First-principles data

[LAK on r2SCAN geometries] amorphous InGaZnO4 quenched at 270 K/ps, Zn atom (bonded to 5 O; 2.65 Å from the defect) at interstitial H (charge +1; as a hydroxyl; nearest metals Ga at 2.6 Å, Zn at 2.7 Å, In at 2.7 Å, In at 3.0 Å and In at 3.0 Å) (remark: such values missed their lab check; a learned potential made the glass; includes a lasting rearrangement of the glass): ⁶⁷Zn quadrupolar coupling constant C_Q = 17.0 MHz